When Li2AlCrO4 (space group P2/m) is calculated with PBEsol+U+V, the d character of the VBM (PBEsol+U+V) is 17 %, the average U value from linear response theory is 6.13 eV and the metal–ligand Hubbard ⟨V⟩ (LR) is 0.85 eV. We ran PBEsol+U+V on distorted infinite-layer CaFeO₂ and found that its d character of the VBM (PBEsol+U+V) is 29 %, its average U value from linear response theory is 7.28 eV and its metal–ligand Hubbard ⟨V⟩ (LR) is 1.29 eV. When CoSiF6 (space group P312) is calculated with PBEsol+U+V, the d character of the VBM (PBEsol+U+V) is 23 %, the average U value from linear response theory is 7.58 eV and the metal–ligand Hubbard ⟨V⟩ (LR) is 1.15 eV. We ran PBEsol+U+V on orthorhombic KFeF₃ (potassium iron trifluoride) (space group Cmmm, No. 65) and found that its d character of the VBM (PBEsol+U+V) is 82 %, its average U value from linear response theory is 6.84 eV and its metal–ligand Hubbard ⟨V⟩ (LR) is 1.36 eV. When ankerite (CaFe(CO₃)₂) is calculated with PBEsol+U+V, the d character of the VBM (PBEsol+U+V) is 10 %, the average U value from linear response theory is 7.73 eV and the metal–ligand Hubbard ⟨V⟩ (LR) is 1.09 eV. We ran PBEsol+U+V on monoclinic Fe(SO₄)F (iron fluorosulfate) (space group C2/c, No. 15) and found that its d character of the VBM (PBEsol+U+V) is 2 %, its average U value from linear response theory is 6.82 eV and its metal–ligand Hubbard ⟨V⟩ (LR) is 1.59 eV. We ran PBEsol+U+V on monoclinic MnH₂P₂O₅ (space group C2, No. 5) and found that its d character of the VBM (PBEsol+U+V) is 12 %, its average U value from linear response theory is 7.80 eV and its metal–ligand Hubbard ⟨V⟩ (LR) is 1.86 eV. We ran PBEsol+U+V on calcite-type cobalt(II) carbonate and found that its d character of the VBM (PBEsol+U+V) is 11 %, its average U value from linear response theory is 7.85 eV and its metal–ligand Hubbard ⟨V⟩ (LR) is 0.95 eV. We ran PBEsol+U+V on β-cobalt(II) pyrophosphate and found that its d character of the VBM (PBEsol+U+V) is 8 %, its average U value from linear response theory is 7.90 eV and its metal–ligand Hubbard ⟨V⟩ (LR) is 1.02 eV. When CoP2O6 (space group C2) is calculated with PBEsol+U+V, the d character of the VBM (PBEsol+U+V) is 7 %, the average U value from linear response theory is 8.52 eV and the metal–ligand Hubbard ⟨V⟩ (LR) is 1.59 eV. When CoHfF6 (space group P-1) is calculated with PBEsol+U+V, the d character of the VBM (PBEsol+U+V) is 49 %, the average U value from linear response theory is 7.71 eV and the metal–ligand Hubbard ⟨V⟩ (LR) is 1.17 eV. When trigonal CaFe₂F₆ (space group P3̄1m, No. 162) is calculated with PBEsol+U+V, the d character of the VBM (PBEsol+U+V) is 87 %, the average U value from linear response theory is 6.24 eV and the metal–ligand Hubbard ⟨V⟩ (LR) is 1.04 eV. We ran PBEsol+U+V on calcite-type chromium(III) borate and found that its d character of the VBM (PBEsol+U+V) is 12 %, its average U value from linear response theory is 6.57 eV and its metal–ligand Hubbard ⟨V⟩ (LR) is 1.02 eV. When monoclinic MnS₂O₇ (space group C2, No. 5) is calculated with PBEsol+U+V, the d character of the VBM (PBEsol+U+V) is 5 %, the average U value from linear response theory is 7.39 eV and the metal–ligand Hubbard ⟨V⟩ (LR) is 1.41 eV.